Computed values

Within PBEsol, Li2InBi in Fm-3m, No. 225 (2 GPa) is found to have a shear modulus (VRH average) of 22.74 GPa, an E_VRH of 58.31 GPa, an elastic constant C11 of 78.66 GPa, an elastic constant C12 of 27.51 GPa, an elastic constant C44 of 21.03 GPa and a Poisson's ratio (Hill) of 0.282. HfWMo2N4 in P2/m, No. 10 (under biaxial strain of +1% in the (100) plane) was studied in PBE, where its average volume per atom equals 10.7 A^3/atom. A sheet of SnSb2Te4 was studied in PBEsol, where its ionization potential equals 5.01 eV. bismuth oxytelluride in I4/mmm, No. 139 was studied in LDA, where its density of states N(E) averaged over approximately E_F ± 0.2 eV equals 0.059 states/eV per atom. Hg3S2Se in Cm, No. 8 was studied in MACE-MPA-0 (machine-learned potential), where its average volume per atom equals 28.4 A^3/atom. molybdenum(VI) oxide in Pm-3m, No. 221 (cell parameters taken from ReO3) was studied in r2SCAN, where its average nearest-neighbor distance equals 1.883 Å and its mean bond length between the Mo site and its 6 nearest neighbours equals 1.883 Å. A two-dimensional crystal of WSSe (biaxially strained in plane by +1.5%) was studied in MACE-MPA-0 (machine-learned potential) (remark: without LO-TO splitting), where its highest-frequency Γ mode without LO–TO splitting equals 390 cm⁻¹. Within PBEsol+D3, RbMg2AsSe in I-4m2, No. 119 (remark: without LO-TO splitting) is found to have a highest-frequency Γ mode without LO–TO splitting of 325 cm⁻¹. GeSi2N4 in Pm was studied in GFN1-xTB (tight binding), where its m_h* (harmonic average over directions) equals 1.975 m₀. Within PBEsol, NaBiSeTe in R3m is found to have an elastic constant C33 of 43.08 GPa, an elastic constant C44 of 19.00 GPa, a Poisson's ratio (Hill) of 0.261, an isotropic aggregate V_P of 3.048 km s⁻¹, a transverse wave speed c_T in a polycrystalline solid of 1.734 km s⁻¹ and a Debye temperature derived from elastic moduli of 186.5 K. Within PBEsol, TaVO4 in P2_1/c, No. 14 (cell parameters taken from TaNbO4) is found to have a density of states N(E) averaged over approximately E_F ± 0.4 eV of 0.376 states/eV per atom and a near-E_F spin polarization of 88.63 %. Within MACE-MPA-0 (machine-learned potential), TiSiGe in F222, No. 22 is found to have an enthalpy of formation of -0.46 eV/atom.